DFT-r2SCAN run on ScMgCo4 (F-43m) finished: electronic DOS at the Fermi energy = 1.03 per eV per atom
DFT-r2SCAN run on orthorhombic Mn2Fe4Ge2C (Fmmm) finished: electronic DOS at the Fermi energy = 0.40 per eV per atom
DFT-r2SCAN run on tetragonal MgNi2Ge2 (I4/mmm) finished: electronic DOS at the Fermi energy = 0.52 per eV per atom
DFT-r2SCAN run on orthorhombic Ni3Ir (Pmmn) finished: electronic DOS at the Fermi energy = 1.08 per eV per atom
DFT-r2SCAN run on Fe2MnAl (Immm) finished: electronic DOS at the Fermi energy = 0.59 per eV per atom
r²SCAN+rVV10 run on trigonal MnSbTe (P3m1) finished: electronic DOS at the Fermi energy = 0.42 per eV per atom
DFT-r2SCAN run on tetragonal MnPd6Al (P4/mmm) finished: electronic DOS at the Fermi energy = 0.80 per eV per atom
DFT-r2SCAN run on L12 CoPt3 finished: electronic DOS at the Fermi energy = 0.79 per eV per atom
DFT-r2SCAN run on triclinic MoGaAl (P-1) finished: electronic DOS at the Fermi energy = 0.22 per eV per atom
DFT-r2SCAN run on tetragonal RhPd2Bi (P4/mmm) finished: electronic DOS at the Fermi energy = 0.34 per eV per atom
DFT-r2SCAN run on tetragonal Zr3Mn2Pt (P4/mmm) finished: electronic DOS at the Fermi energy = 1.00 per eV per atom
DFT-r2SCAN run on tetragonal Mg8AgIn2 (P4/mmm) finished: electronic DOS at the Fermi energy = 0.33 per eV per atom
DFT-r2SCAN run on monoclinic Hf2RhAu6 (C2/m) finished: electronic DOS at the Fermi energy = 0.35 per eV per atom
DFT-r2SCAN run on orthorhombic PtCuAu (Cmcm) finished: electronic DOS at the Fermi energy = 0.42 per eV per atom
DFT-r2SCAN run on orthorhombic NiRhAl2 (Pmma) finished: electronic DOS at the Fermi energy = 0.42 per eV per atom
DFT-r2SCAN run on orthorhombic Nb14SnSb (Cmmm) finished: electronic DOS at the Fermi energy = 0.86 per eV per atom
DFT-r2SCAN run on Y8NiAu2 (C2/m) finished: electronic DOS at the Fermi energy = 0.76 per eV per atom
DFT-r2SCAN run on orthorhombic Pr2Co5B2 (Cmcm) finished: electronic DOS at the Fermi energy = 0.46 per eV per atom
DFT-r2SCAN run on Ca2Ni4As3P (P-4m2) finished: electronic DOS at the Fermi energy = 0.60 per eV per atom
DFT-r2SCAN run on monoclinic Ta5Nb4In2 (C2/m) finished: electronic DOS at the Fermi energy = 0.96 per eV per atom
r²SCAN+rVV10 run on orthorhombic Nb3WSe2S6 (Imm2) finished: electronic DOS at the Fermi energy = 0.30 per eV per atom
DFT-r2SCAN run on orthorhombic MoRh2Pt (Amm2) finished: electronic DOS at the Fermi energy = 0.87 per eV per atom
DFT-r2SCAN run on orthorhombic Ta2NbGe6 (C222) finished: electronic DOS at the Fermi energy = 0.42 per eV per atom
DFT-r2SCAN run on MgCu2Zn (Fm-3m) finished: electronic DOS at the Fermi energy = 0.26 per eV per atom